HSE06 predicts that the Cd_Ga–F_N complex in GaN (in its lowest form at each charge) (remark: not checked against measurements) has a (+1/-1) charge transition level above the VBM at -1.5% hydrostatic volume change of 3.089 eV, a (+1/-1) charge transition level above the VBM at +1.5% hydrostatic volume change of 3.089 eV, a Fermi level above EV at which the stable charge state changes between +1 and -1, with -2% biaxial strain in the (001) plane of 2.884 eV, a (+1/-1) charge transition level above the VBM at -1% strain under uniaxial stress along [100], most favorable defect orientation of 3.016 eV and a (+1/-1) charge transition level above the VBM at +1% strain under uniaxial stress along [100], most favorable defect orientation of 3.081 eV.

RPBE + transition-state theory with a kT/h prefactor predicts that a Si dangling bond (backed by three Si, a centre of the Pb family) near the interface of SiO2/Si(001) (model 3) (0.9 Å into the Si from interface 1, total charge 0, reaction: Si-H + H2O → Si-OH + H2) (remark: one path at one site in one model; the reactants have a lower arrangement; not checked against measurements) has a lg(kf/s⁻¹), ZPE-corrected, at 125 °C of 0.9 and a lg(kf/s⁻¹), ZPE-corrected, at 400 °C of 6.0.

r2SCAN predicts that a Ga atom (bonded to 4 O; 3.84 Å from the defect) at interstitial H (charge -1; as H on metal; nearest metals Ga at 1.6 Å, Ga at 2.1 Å, Ga at 2.5 Å, Ga at 3.0 Å and Ga at 3.7 Å) in amorphous gallium-zinc oxide (5:1 Ga:Zn) (remark: such values missed their lab check; a learned potential made the glass; usually not the lowest form at this charge; includes a lasting rearrangement of the glass) has a ⁷¹Ga quadrupole coupling C_Q (eQV_zz/h) of 8.0 MHz and a quadrupolar asymmetry of 0.87.

r2SCAN on HSE06 geometries predicts that Hf on Al's site next to Mg on Al's site in wurtzite AlN (space group P63mc) (charge +1, spin 1/2, about Cs symmetry, nucleus: N with 3 Al at 1.91 Å and 1 Mg at 2.18 Å, with the most spin) has a quadrupolar coupling constant CQ for nitrogen-14 of 4.16 MHz and a net spin within the atom's Voronoi cell of 0.538 electrons.